Simulation summary

Within PET-MAD-S 1.6 (machine-learned potential), the α-TiPt (110) surface (thickness t = 5.9 Å) is found to have a surface energy of 2.08 J/m².
The (100) surface of HoAsO4 (I41/amd) (10.6 Å film) was studied in SevenNet-l3i5 (machine-learned potential), where its surface energy equals 0.53 J/m².